DFT results

Calculations on the gas-phase reaction AsEt3 + H2O → AsEt2(OH) + C2H6 with ωB97M-V//PBE0-D3(BJ) (remark: not checked against measurements; the barrier from the reactants' complex may be much higher) yield a one-step activation enthalpy at 298 K relative to the separated reactants of 259.7 kJ mol⁻¹, a one-step Gibbs free energy barrier at 298 K and 1 bar relative to the separated reactants of 303 kJ mol⁻¹, a one-step Gibbs free energy barrier at 500 K and 1 bar relative to the separated reactants of 332 kJ mol⁻¹ and a one-step Gibbs free energy barrier at 700 K and 1 bar relative to the separated reactants of 360 kJ mol⁻¹. Calculations on the gas-phase reaction IrHF4 → IrF3 + HF with ωB97M(2)//PBE0-D3(BJ) (remark: not checked against measurements; spin-orbit coupling is treated only roughly; a ground state's spin is unsure) yield an enthalpy of activation, ΔH‡, at T = 298 K for one step of 64.8 kJ mol⁻¹. With PBE0-D3(BJ)//ωB97M-V, we obtain for the gas-phase reaction Ti(nBu)(NMe2)3 → TiH(NMe2)3 + C4H8 (C4H8: 1-butene) (remark: not checked against measurements) an enthalpy of activation, ΔH‡, at T = 298 K for one step of 152.5 kJ mol⁻¹. Calculations on the gas-phase reaction RuCpEt(CO)2 + H2O → RuCp(OH)(CO)2 + C2H6 with PBE0-D3(BJ) (remark: not checked against measurements; the barrier from the reactants' complex may be much higher) yield a one-step activation enthalpy at 298 K relative to the separated reactants of 205.1 kJ mol⁻¹ and a single-step activation entropy from isolated reactants at T = 298 K, p = 1 bar of -148 J/(mol K). Calculations on the gas-phase reaction Si2H6 + H2O → SiH3(OH) + SiH4 with CCSD(T)//PBE0-D3(BJ) (remark: not checked against measurements; the barrier from the reactants' complex may be much higher) yield a one-step activation enthalpy at 298 K relative to the separated reactants of 172.0 kJ mol⁻¹. Calculations on the gas-phase reaction SiCl3(CH2CH2CH3) + SiH(OSiH3)3 → SiHCl2(CH2CH2CH3) + SiCl(OSiH3)3 (second reactant: a molecular model of a hydride; surface modeled: silica) with ωB97M-V//ωB97X-D3(BJ) (remark: not checked against measurements) yield an activation enthalpy at 298 K relative to the separated reactants on the singlet surface of 164.8 kJ mol⁻¹. Calculations on the gas-phase reaction Ir(EtCp)(CO)2 + H2 → IrH(CO)2 + EtCpH with ωB97M-V//PBE0-D3(BJ) (remark: not checked against measurements; the saddle lies below the separated products; oxidative addition wasn't searched) yield a one-step activation enthalpy at 298 K relative to the separated reactants of 163.7 kJ mol⁻¹, a one-step Gibbs free energy barrier at 298 K and 1 bar relative to the separated reactants of 199 kJ mol⁻¹, a one-step Gibbs free energy barrier at 500 K and 1 bar relative to the separated reactants of 224 kJ mol⁻¹ and a one-step Gibbs free energy barrier at 700 K and 1 bar relative to the separated reactants of 250 kJ mol⁻¹. With ωB97M(2)//PBE0-D3(BJ), we obtain for the gas-phase reaction Al(CH3CH(CH2)CH3)2(CH3) → AlH(CH3CH(CH2)CH3)(CH3) + CH3C(CH2)CH3 (remark: the same calculation in ωB97M-V missed its lab check on main-group barriers) a ΔH‡ at 298 K for one step of 108.7 kJ mol⁻¹. With PW6B95-D3(BJ)//ωB97X-D3(BJ), we obtain for the gas-phase protolysis Cu(acac)2 + N2H4 → Cu(NH2NH)(acac) + Hacac (Hacac: acetylacetone (enol), acac: acetylacetonate) (remark: the same calculation in ωB97M-V missed its lab check on activation energies; the saddle lies below the separated products) an enthalpy barrier at 298 K with respect to the free reactants on the doublet potential energy surface of 52.3 kJ mol⁻¹. With CCSD(T)//ωB97M-V, we obtain for the gas-phase reaction Y(NEtMe)3 + H2O → Y(NEtMe)2(OH) + HNEtMe (remark: not checked against measurements; the saddle lies below the separated products; the reactants first form a complex; the barrier from the reactants' complex may be much higher) a one-step activation enthalpy at 298 K relative to the separated reactants of -89.8 kJ mol⁻¹. With r2SCAN-D4//ωB97X-D3(BJ), we obtain for gas-phase protolytic ligand exchange between WF6 and (CH3)2NNH2 forming W(CH3N(CH3)NH)F5 and HF (remark: the same calculation in ωB97M-V missed its lab check on activation energies) an activation enthalpy at 298 K relative to the separated reactants on the singlet surface of 52.0 kJ mol⁻¹. Calculations on the gas-phase reaction Si(nPr)(OMe)3 → SiH(nPr)(OMe)2 + HCHO with CCSD(T)//PBE0-D3(BJ) (remark: not checked against measurements) yield an enthalpy of activation, ΔH‡, at T = 298 K for one step of 308.7 kJ mol⁻¹. With ωB97M-V//ωB97X-D3(BJ), we obtain for the insertion channel of the gas-phase SiCl2 + SiH2Cl2 reaction leading to SiH2ClSiCl3 (remark: this method missed its lab check on activation energies) an activation enthalpy at 298 K relative to the separated reactants on the singlet surface of 46.2 kJ mol⁻¹. With CCSD(T)//PBE0-D3(BJ), we obtain for the gas-phase reaction cyclo[C(CH3)CH2CH2CH2CH] → cyclo[C(CH3)CHCH2CHCH] + H2 (remark: the same calculation in ωB97M-V missed its lab check on main-group barriers) a ΔH‡ at 298 K for one step of 247.8 kJ mol⁻¹. With ωB97M-V//PBE0-D3(BJ), we obtain for the gas-phase reaction SiMeCl3 + NH3 → SiCl3(NH2) + CH4 (remark: not checked against measurements; the barrier from the reactants' complex may be much higher) a one-step activation enthalpy at 298 K relative to the separated reactants of 205.6 kJ mol⁻¹, a one-step Gibbs free energy barrier at 298 K and 1 bar relative to the separated reactants of 249 kJ mol⁻¹, a one-step Gibbs free energy barrier at 500 K and 1 bar relative to the separated reactants of 280 kJ mol⁻¹ and a one-step Gibbs free energy barrier at 700 K and 1 bar relative to the separated reactants of 311 kJ mol⁻¹. Calculations on the gas-phase ligand exchange Ni(CH2CHCH2)Cp + SiH2Cl2 → NiCpCl + SiH2ClCH2CHCH2 with ωB97M-V//ωB97X-D3(BJ) (remark: not checked against measurements; spin-contaminated; part of the path wasn't followed, so the barrier may be higher) yield an activation enthalpy at 298 K relative to the separated reactants on the singlet surface of 98.7 kJ mol⁻¹. With ωB97M-V//PBE0-D3(BJ), we obtain for the gas-phase reaction MoCl4(NCMe)2 + H2 → MoHCl3(NCMe)2 + HCl (NCMe: acetonitrile) (remark: not checked against measurements; oxidative addition wasn't searched) a one-step activation enthalpy at 298 K relative to the separated reactants of 132.7 kJ mol⁻¹, a one-step Gibbs free energy barrier at 298 K and 1 bar relative to the separated reactants of 167 kJ mol⁻¹, a one-step Gibbs free energy barrier at 500 K and 1 bar relative to the separated reactants of 192 kJ mol⁻¹ and a one-step Gibbs free energy barrier at 700 K and 1 bar relative to the separated reactants of 218 kJ mol⁻¹. Calculations on the gas-phase reaction Sn(NEt2)2 → SnH(NEt2) + EtN=CHMe with r2SCAN-D4//PBE0-D3(BJ) (remark: not checked against measurements) yield an enthalpy of activation, ΔH‡, at T = 298 K for one step of 106.0 kJ mol⁻¹. Calculations on the gas-phase reaction Ta(NtBu)H(NEtMe)2 → Ta(NtBu)(NEtMe) + HNEtMe with ωB97M(2)//PBE0-D3(BJ) (remark: not checked against measurements; the saddle lies below the separated products) yield an enthalpy of activation, ΔH‡, at T = 298 K for one step of 238.5 kJ mol⁻¹. Calculations on the gas-phase reaction Ta(NtBu)(NMe2)3 + H2O → Ta(NtBu)(NMe2)2(OH) + HNMe2 with r2SCAN-D4//PBE0-D3(BJ) (remark: not checked against measurements; the reactants first form a complex; the barrier from the reactants' complex may be much higher) yield a one-step activation enthalpy at 298 K relative to the separated reactants of -18.5 kJ mol⁻¹. Calculations on the gas-phase reaction Ru(allyl)2(CO)2 + NH3 → Ru(allyl)(NH2)(CO)2 + propene with ωB97M(2)//PBE0-D3(BJ) (remark: not checked against measurements; the saddle lies below the separated products; the barrier from the reactants' complex may be much higher) yield a one-step activation enthalpy at 298 K relative to the separated reactants of 77.5 kJ mol⁻¹. With PW6B95-D3(BJ)//ωB97X-D3(BJ), we obtain for the gas-phase reaction MoO2Br2 + SiCl(OSiH3)3 → MoO2BrCl + SiBr(OSiH3)3 (second reactant: a molecular model of a chloride; surface modeled: silica) (remark: not checked against measurements) an activation enthalpy at 298 K relative to the separated reactants on the singlet surface of 94.0 kJ mol⁻¹. With PBE0-D3(BJ), we obtain for the gas-phase reaction Al(CH3CH(CH2)CH3)2Br → AlH(CH3CH(CH2)CH3)Br + CH3C(CH2)CH3 (remark: the same calculation in ωB97M-V missed its lab check on main-group barriers; the saddle lies below the separated products) a ΔH‡ at 298 K for one step of 103.2 kJ mol⁻¹ and a S(TS) − S(reactants) at 298 K and 1 bar, single step of -14 J/(mol K). With CCSD(T)//PBE0-D3(BJ), we obtain for the gas-phase reaction VEt4 + NH3 → VEt3(NH2) + C2H6 (remark: not checked against measurements; the barrier from the reactants' complex may be much higher) a one-step activation enthalpy at 298 K relative to the separated reactants of 62.8 kJ mol⁻¹.